Calculated properties

Cs2UI6 (No. 225) by r2SCAN+U -> average Bader volume of Cs 44.1 Å³, average Bader volume of U 21.6 Å³, average Bader volume of I 54.4 Å³
MnCrBr6 (C2/m) by r2SCAN+U+rVV10 -> average Bader volume of Mn 10.8 Å³, average Bader volume of Cr 9.9 Å³, average Bader volume of Br 33.9 Å³
Ti<sub>2</sub>MnIr<sub>2</sub>AgAl<sub>2</sub> (P-4m2) by r²SCAN -> average Bader volume of Ti 9.1 Å³, average Bader volume of Mn 14.3 Å³, average Bader volume of Ir 25.7 Å³, average Bader volume of Ag 17.6 Å³, average Bader volume of Al 6.0 Å³
Ag<sub>3</sub>(AsO<sub>4</sub>)<sub>2</sub> (P-1) by r²SCAN -> average Bader volume of Ag 17.2 Å³, average Bader volume of As 7.8 Å³, average Bader volume of O 14.4 Å³
KPbCuCl4 (P21/m) by r2SCAN+rVV10 -> average Bader volume of K 21.1 Å³, average Bader volume of Pb 23.1 Å³, average Bader volume of Cu 13.3 Å³, average Bader volume of Cl 29.6 Å³
lanthanum palladium indium oxide La<sub>2</sub>PdInO<sub>6</sub> (P2<sub>1</sub>/c) by r²SCAN -> average Bader volume of La 17.9 Å³, average Bader volume of Pd 12.4 Å³, average Bader volume of In 11.3 Å³, average Bader volume of O 12.8 Å³
V-Fe-Ir-Zn compound VFeIrZn (F-43m) by r²SCAN -> average Bader volume of V 9.5 Å³, average Bader volume of Fe 11.8 Å³, average Bader volume of Ir 20.0 Å³, average Bader volume of Zn 10.8 Å³
Zr-Cr-Al compound ZrCrAl (Imma) by r²SCAN -> average Bader volume of Zr 17.2 Å³, average Bader volume of Cr 17.9 Å³, average Bader volume of Al 17.8 Å³
C<sub>4</sub>H<sub>14</sub>MnN<sub>8</sub>O<sub>6</sub> (P-1) by r2SCAN+rVV10 -> average Bader volume of Mn 10.2 Å³, average Bader volume of C 7.6 Å³, average Bader volume of O 18.0 Å³, average Bader volume of N 14.4 Å³, average Bader volume of H 2.3 Å³
Cs2GaNpBr6 (C2/m) by r2SCAN+U -> average Bader volume of Cs 43.4 Å³, average Bader volume of Ga 23.5 Å³, average Bader volume of Np 22.0 Å³, average Bader volume of Br 44.4 Å³
V3Ru4Si (R-3m) by r²SCAN -> average Bader volume of V 9.1 Å³, average Bader volume of Ru 16.6 Å³, average Bader volume of Si 10.9 Å³
NaGaSeS (I2<sub>1</sub>2<sub>1</sub>2<sub>1</sub>) by r2SCAN+rVV10 -> average Bader volume of Na 10.2 Å³, average Bader volume of Ga 13.4 Å³, average Bader volume of Se 38.3 Å³, average Bader volume of S 33.8 Å³
scandium hafnium arsenide Sc<sub>3</sub>Hf<sub>5</sub>As<sub>8</sub> (R-3m) by r²SCAN -> average Bader volume of Sc 11.0 Å³, average Bader volume of Hf 14.2 Å³, average Bader volume of As 26.8 Å³
Ca-Rh-In compound CaRhIn<sub>4</sub> (Cmcm) by r²SCAN -> average Bader volume of Ca 15.1 Å³, average Bader volume of Rh 22.9 Å³, average Bader volume of In 25.3 Å³
yttrium tin nitride Y<sub>4</sub>Sn<sub>2</sub>N (I4/mmm) by r²SCAN -> average Bader volume of Y 17.2 Å³, average Bader volume of Sn 45.8 Å³, average Bader volume of N 15.6 Å³
FeClF<sub>6</sub> (P2<sub>1</sub>) by r2SCAN+U+rVV10 -> average Bader volume of Fe 7.2 Å³, average Bader volume of Cl 15.5 Å³, average Bader volume of F 14.1 Å³
indium bismuth telluride In<sub>3</sub>BiTe (P2<sub>1</sub>/m) by r2SCAN+rVV10 -> average Bader volume of In 27.1 Å³, average Bader volume of Bi 38.0 Å³, average Bader volume of Te 40.0 Å³
Sr-Pd-Pt-Ga compound SrPdPtGa<sub>2</sub> (P4/nmm) by r²SCAN -> average Bader volume of Sr 18.1 Å³, average Bader volume of Pd 24.5 Å³, average Bader volume of Pt 23.9 Å³, average Bader volume of Ga 16.4 Å³
Y-Sc-Mg-Cu compound YSc<sub>2</sub>MgCu<sub>4</sub> (R-3m) by r²SCAN -> average Bader volume of Y 15.9 Å³, average Bader volume of Sc 12.0 Å³, average Bader volume of Mg 6.0 Å³, average Bader volume of Cu 23.8 Å³
FeCo3 (I4/mmm) by r²SCAN -> average Bader volume of Fe 10.6 Å³, average Bader volume of Co 11.2 Å³
TlSr2CoO5 (Cmc21) by r2SCAN+U -> average Bader volume of Tl 15.9 Å³, average Bader volume of Sr 15.9 Å³, average Bader volume of Co 9.0 Å³, average Bader volume of O 13.9 Å³
Ca3Ti2O7 (Cmc21) by r²SCAN -> average Bader volume of Ca 11.7 Å³, average Bader volume of Ti 6.7 Å³, average Bader volume of O 13.5 Å³
Ca-Ag-Au-Sn compound CaAgAuSn (F-43m) by r²SCAN -> average Bader volume of Ca 12.8 Å³, average Bader volume of Ag 22.1 Å³, average Bader volume of Au 26.6 Å³, average Bader volume of Sn 24.1 Å³
Rh-In-Ga compound Rh<sub>3</sub>In<sub>2</sub>Ga (Cmmm) by r²SCAN -> average Bader volume of Rh 17.4 Å³, average Bader volume of In 14.7 Å³, average Bader volume of Ga 11.6 Å³
Ti3VZn2 (P4/mmm) by r²SCAN -> average Bader volume of Ti 12.4 Å³, average Bader volume of V 18.1 Å³, average Bader volume of Zn 19.0 Å³
Sr-Ag-Al compound Sr<sub>8</sub>Ag<sub>2</sub>Al (Cm) by r²SCAN -> average Bader volume of Sr 32.4 Å³, average Bader volume of Ag 62.1 Å³, average Bader volume of Al 76.1 Å³
IrAsSe (Pbca) by r²SCAN -> average Bader volume of Ir 18.2 Å³, average Bader volume of As 16.6 Å³, average Bader volume of Se 19.5 Å³
V-Au compound V<sub>6</sub>Au (R-3) by r²SCAN -> average Bader volume of V 12.6 Å³, average Bader volume of Au 21.0 Å³
cesium tin selenide Cs<sub>2</sub>Sn<sub>3</sub>Se<sub>7</sub> (C2/c) by r2SCAN+rVV10 -> average Bader volume of Cs 39.8 Å³, average Bader volume of Sn 18.9 Å³, average Bader volume of Se 39.0 Å³
nickel scandium iodide NiSc<sub>3</sub>I<sub>3</sub> (P2<sub>1</sub>/m) by r2SCAN+rVV10 -> average Bader volume of Ni 26.8 Å³, average Bader volume of Sc 12.7 Å³, average Bader volume of I 42.8 Å³
Mn-Ni-Ga compound Mn<sub>2</sub>Ni<sub>3</sub>Ga (P-3m1) by r²SCAN -> average Bader volume of Mn 10.8 Å³, average Bader volume of Ni 13.0 Å³, average Bader volume of Ga 12.6 Å³
Nb2Fe3Ir (P63/mmc) by r²SCAN -> average Bader volume of Nb 14.5 Å³, average Bader volume of Fe 12.2 Å³, average Bader volume of Ir 20.0 Å³